Calculated properties

crystal & system & theory & remark & result \\
\hline
OH-terminated α-cristobalite SiO2(101) with 4.9 single Si-OH groups per nm² & band of the Si-O stretch of O bonded to Hf and Si (mixed with the Hf-O stretch of O bonded to Hf and Si; one mode per cell) at the reacting site after the step O-HfCl3* + H2Se → O-HfCl2(SeH)* + HCl (earlier: HfCl4 binds at O-H and loses Cl as HCl), A_cell = 1.6 nm² & r²SCAN+rVV10 & not checked against measurements; the product may have lower forms & per-cell infrared absorption intensity for light polarized normal to the surface 320 km/mol \\
β-Si3N4(0001) with NH2 and NH coverages of 6.0 and 6.0 nm⁻² & band of the rock of NH2 bonded to Si (2 modes per cell) at the reacting site after the step N-H* + Si(nPr)Cl3 → N-Si(nPr)Cl2* + HCl, A_cell = 1.5 nm² & PBEsol & not checked against measurements; the product may have lower forms & per-cell infrared absorption intensity for light polarized normal to the surface 7.5 km/mol \\
germanium (100)-(2×1) surface with one OH group and one hydrogen atom per dimer and the groups lined up on one side of the row & band of the antisymmetric N-C stretch of CH3 bonded to N (3 modes per cell) at the reacting site after the step O-H* + Hf(NMe2)4 → O-Hf(NMe2)3* + HNMe2, A_cell = 1.3 nm² & PBEsol & not checked against measurements; another conformer than in r2SCAN+rVV10; the product may have lower forms; rough, from few k-points & absolute IR intensity A per cell (E ∥ surface, both directions summed) 96 km/mol \\
Mo(110) (clean) & band of the C-H stretch of CH3 bonded to Mo and Si (the highest in wavenumber of 3 such; 2 modes per cell) at the reacting site before the step F* + SiMe3* → SiMe3F (earlier: SiMe3F dissociates at its bond to F), A_cell = 1.1 nm² & PBEsol & not checked against measurements & per-cell infrared absorption intensity for light polarized normal to the surface 3.0 km/mol \\
clean Si(001)-(2×1) surface & band of the bend of H bonded to Si and Sn (the lower in wavenumber of 2 such; one mode per cell) at the reacting site after the step SnH4(g) → SnH3* + H* (at neighbouring atoms of two dimers in one row (bare Si and bare Ge)), A_cell = 2.4 nm² & r²SCAN+rVV10 & not checked against measurements; the product may have lower forms; less sure, as it couples to atoms that were held & per-cell infrared absorption intensity for light polarized normal to the surface 1.8 km/mol \\
bare InP(110) & band of the rock of CH3 bonded to Si (the 2nd highest in wavenumber of 4 such; 2 modes per cell) at the reacting site after the step SiMe3(NMe2) → SiMe3* + NMe2*, 1.5 nm² cell & r²SCAN+rVV10 & not checked against measurements; the product may have lower forms & per-cell infrared absorption intensity for light polarized normal to the surface 46 km/mol \\
Cu(111) (clean) & band of the Mo-C stretch of C bonded to Mo and O (one mode per cell) at the reacting site after the step Mo(CO)6 → Mo(CO)5* + CO*, A_cell = 0.9 nm² & r²SCAN+rVV10 & not checked against measurements; the product may have lower forms & per-cell infrared absorption intensity for light polarized normal to the surface 0.3 km/mol \\
uncovered amorphous InGaZnO4 & band of the Al-O stretch of O bonded to Al and three Zn (mixed with the motion of the slab's own bonds; one mode per cell) at the reacting site before the step AlMe2* → AlMe* + Me* (earlier: AlMe3 monomer dissociates at its bond to Me), A_cell = 1.2 nm² & PBEsol & not checked against measurements; one small patch, and a learned potential made the glass & per-cell infrared absorption intensity for light polarized normal to the surface 2.2 km/mol \\
bare Pt(111) & band of the antisymmetric Mo-Cl stretch of Cl bonded to Mo (one mode per cell) at the reacting site after the step MoO2Cl2 → MoOCl2* + O*, 1.1 nm² cell & rev-vdW-DF2 & not checked against measurements; the product may have lower forms & per-cell infrared absorption intensity for light polarized normal to the surface 0.0 km/mol \\
Ru(0001), with a quarter layer of O in hcp hollows (2×2) & band of the antisymmetric deformation of CH3 bonded to Ru (2 modes per cell) at the reacting site after the step Pt(MeCp)Me3 → Pt(MeCp)Me2* + Me*, 1.0 nm² cell & r²SCAN+rVV10 & not checked against measurements; the product may have lower forms & per-cell infrared absorption intensity for light polarized normal to the surface 0.0 km/mol \\
hydroxylated (-111)-oriented monoclinic HfO2 surface with 2.3 × 10¹⁴ terminal and 2.3 × 10¹⁴ bridging OH per cm² & band of the bend of OH bonded to two Hf (the 3rd highest in wavenumber of 7 such; 2 modes per cell) at the reacting site before the step O-H* + O-Hf(OH)3* → (O)2Hf(OH)2* + H2O (earlier: HfCl4 binds at O-H and loses Cl as HCl, then H2O replaces the grafted group's Cl with OH, releasing HCl (three times)), A_cell = 1.3 nm² & r²SCAN+rVV10 & not checked against measurements & per-cell infrared absorption intensity for light polarized normal to the surface 92 km/mol \\
AlN(10-10) passivated with one NH2 group on every outermost Al and one H atom on every outermost N & band of the wag of NH2 bonded to Al (mixed with the torsion of NH2 bonded to Al; 5 modes per cell) at the reacting site before the step N-H* + MoO2Cl2 → N-MoO2Cl* + HCl, A_cell = 0.9 nm² & rev-vdW-DF2 & not checked against measurements; less sure, as it couples to atoms that were held & per-cell infrared absorption intensity for light polarized normal to the surface 3.7 km/mol \\
otherwise H-covered 4H-SiC(000-1) with bilayer steps & band of the Si-H stretch of SiH3 bonded to Si (the higher in wavenumber of 2 such; one mode per cell) at the reacting site after the step SiH4(g) → SiH3* + H* (at an atom of a step's edge and the lower terrace's nearest (bare Si and bare C); with very narrow terraces), A_cell = 2.6 nm² & r²SCAN+rVV10 & not checked against measurements; the product may have lower forms & per-cell infrared absorption intensity for light polarized normal to the surface 0.1 km/mol \\
Ir(111) (clean) & band of the skeletal bend at N bonded to two C and two Ir (mixed with the antisymmetric Ir-N stretch of N bonded to two C and two Ir; skeletal bend at Ir bonded to 9 Ir and N; the 2nd highest in wavenumber of 3 such; one mode per cell) at the reacting site before the step SiMe3* → SiMe2* + Me* (earlier: SiMe3(NMe2) dissociates at its bond to NMe2), A_cell = 1.0 nm² & r²SCAN+rVV10 & not checked against measurements & per-cell infrared absorption intensity for light polarized normal to the surface 0.0 km/mol \\
Rh(111) (clean) & band of the skeletal bend at CH bonded to two C and Rh (mixed with the skeletal bend at Rh bonded to two C and 9 Rh; bend of CH bonded to two C and Rh; the highest in wavenumber of 3 such; one mode per cell) at the reacting site after the step RuCp2 → Ru(C5H5)* + C5H5*, A_cell = 1.0 nm² & r²SCAN+rVV10 & not checked against measurements; the product may have lower forms & per-cell infrared absorption intensity for light polarized normal to the surface 0.0 km/mol \\
adsorbate-free InAs(110) & band of the Mo-Cl stretch of Cl bonded to Mo (one mode per cell) at the reacting site after the step MoO2Cl2 → MoO2Cl* + Cl*, A_cell = 1.6 nm² & PBEsol & not checked against measurements; the product may have lower forms; rough, from few k-points & absolute IR intensity A per cell (E ∥ surface, both directions summed) 1.3 km/mol \\